Calculated properties

| crystal | symmetry | case | functional | remark | result |
|---|---|---|---|---|---|
| Pd2YGe2 | I4/mmm, no. 139 | Ta in dilute solid solution | DFT-r2SCAN | it replaces Pd | ΔH_soln (at solute saturation) 0.98 eV; ΔV on adding the solute 5.2 Å³ per solute atom |
| CrNbGe | P-62m, no. 189 | Ga in dilute solid solution | DFT-r2SCAN | it replaces Ge | ΔH_soln (at solute saturation) 0.73 eV; ΔV on adding the solute -0.5 Å³ per solute atom |
| GaCoZr | P-62m, no. 189 | Mn in dilute solid solution | DFT-r2SCAN | it replaces Ga | ΔH_soln (at solute saturation) 0.66 eV; ΔV on adding the solute 1.5 Å³ per solute atom; impurity magnetic moment 3.6 μB |
| TaTi7C8 | Fm-3m, no. 225 | Si in dilute solid solution | DFT-r2SCAN | it replaces C | ΔH_soln (at solute saturation) 3.02 eV; ΔV on adding the solute 10.5 Å³ per solute atom |
| ThSi2-type yttrium disilicide | I4_1/amd, no. 141 | Sr in dilute solid solution | DFT-r2SCAN | it replaces Y | ΔH_soln (at solute saturation) 0.11 eV; ΔV on adding the solute 8.1 Å³ per solute atom |
| NaCl-type tin monotelluride | - | Sb in dilute solid solution | r²SCAN+rVV10 | it replaces Te | ΔH_soln (at solute saturation) 0.12 eV; ΔV on adding the solute -12.7 Å³ per solute atom |
| SnZrTe | P4/nmm, no. 129 | Si in dilute solid solution | DFT-r2SCAN | it replaces Sn | ΔH_soln (at solute saturation) 0.42 eV; ΔV on adding the solute -10.6 Å³ per solute atom |
| orthorhombic dimolybdenum carbide | - | Cu in dilute solid solution | DFT-r2SCAN | it replaces Mo | ΔH_soln (at solute saturation) 1.55 eV; ΔV on adding the solute -1.9 Å³ per solute atom |
| CuZr3O | Cmcm, no. 63 | Fe in dilute solid solution | DFT-r2SCAN | it replaces Cu | ΔH_soln (at solute saturation) 0.13 eV; ΔV on adding the solute -1.1 Å³ per solute atom; impurity magnetic moment 2.0 μB |
| D019 Fe3Sn | P63/mmc | dilute Si solute | DFT-r2SCAN | it replaces Sn | ΔH_soln (at solute saturation) 0.68 eV; ΔV on adding the solute -8.9 Å³ per solute atom; impurity magnetic moment -0.1 μB |
| CrB-type YGe | - | Sb in dilute solid solution | DFT-r2SCAN | it replaces Ge | ΔH_soln (at solute saturation) 0.96 eV; ΔV on adding the solute 9.2 Å³ per solute atom |
| nickel disilicide | Fm-3m, no. 225 | V in dilute solid solution | DFT-r2SCAN | it replaces Si | ΔH_soln (at solute saturation) 1.02 eV; ΔV on adding the solute 0.9 Å³ per solute atom; impurity magnetic moment 1.6 μB |